r2SCAN-D4//ωB97X-D3(BJ) run on gas-phase dissociative ionization e⁻ + AsH2(NHMe) → AsH2⁺ + NHMe + 2 e⁻ (remark: not checked against measurements) finished: 0 K thermochemical threshold energy = 11.95 eV
PBE0-D3(BJ)//ωB97X-D3(BJ) run on gas-phase dissociative ionization e⁻ + AlMe2(dmp) → AlMe2⁺ + dmp + 2 e⁻, dmp: 3-dimethylaminopropyl (remark: not checked against measurements) finished: 0 K thermochemical threshold energy = 10.39 eV
r2SCAN-D4//ωB97X-D3(BJ) run on gas-phase dissociative ionization e⁻ + C2F5CH=CH2 → CH2CHCF2 + CF3⁺ + 2 e⁻, parent molecule: 3,3,4,4,4-pentafluoro-1-butene finished: 0 K thermochemical threshold energy = 12.22 eV
r2SCAN-D4//ωB97X-D3(BJ) run on dipolar dissociation (DD) channel e⁻ + InH(NH₃) → H⁻ + [In(NH₃)]⁺ + e⁻ (gas phase) (remark: not checked against measurements) finished: 0 K thermochemical threshold energy = 6.86 eV